Computed values

## anatase TiO2 with 2 Er for Ti and 1 O vacancy in 8 formula units, lowest arrangement found, stress-free, space group P1, the ideal anatase cell's axes a ≤ b
LDA results
remark: not checked against measurements; the anatase cell is probably only metastable; includes local shifts around the defects
average polar displacement of Ti along b: 0.191 Å
mean Ti polar displacement along the c axis: 0.090 Å
ionic polarisation (point-charge model, formal valences): 30.3 μC cm⁻²